C16H10ZnN4O2 (P-1) by optB88-vdW → calculated E_g (direct) 2.455 eV
Lu2C2N4O (C2/c) by r²SCAN → calculated E_g (direct) 4.203 eV
chalcopyrite cadmium germanium arsenide, P = 2 GPa by LAK → calculated E_g (direct) 0.325 eV; vs expt.: CdGeAs2 (I-42d) at ambient pressure: band gap = 0.53 eV (0 K)
LiLa2AuO2Te2 (P-4m2) by evGW0@r2SCAN → calculated E_g (direct) 2.939 eV
ordered K1.5Na0.5AuAs (Pm), P = 8 GPa by DFT-LDA → calculated E_g (direct) 0.731 eV
FeSeO (P2_1/c), +1.2% (100) biaxial strain by r²SCAN → calculated E_g (direct) 1.222 eV
AuInS2 (Pna2_1) by RS-DDH → calculated E_g (direct) 2.804 eV, optical transition energy (median) 5.948 eV
C2H2N2S (Pnma), P = 8 GPa by rVV10 → calculated E_g (direct) 1.816 eV